gas-phase reaction ReO3(NH2) → ReO3 + NH2 by a collision-limit estimate on PBE0-D3(BJ) (remark: not checked against measurements) → upper-limit estimate of log10(k∞ / s⁻¹) at T = 200 °C -24.4, upper-limit estimate of log10(k∞ / s⁻¹) at T = 300 °C -17.0, upper-limit estimate of log10(k∞ / s⁻¹) at T = 400 °C -11.9
(101) face of alpha-cristobalite SiO2 with 2.4 O-bound trimethylsilyl groups and 2.4 OH groups per square nanometre, surface Si atom (bonded to O and 2 C, and to O of the adsorbate; 1.2 Å below the adsorbate-free surface's top heavy atom) beside reacted O3 (turned into CH3O3 (with CH3 from the slab, on Si)), adsorbate coverage of 0.61 per nm² by PBEsol ΔSCF on r2SCAN+rVV10 geometries (remark: its lab check passed, but had no case like this; one of several forms of this termination; other products may be lower) → Si 2p3/2 BE (vs. E_vac of the adsorbate-free surface, one-point calibration to experiment) 106.38 eV, Si 2p3/2 binding energy shift relative to the substrate peak -1.21 eV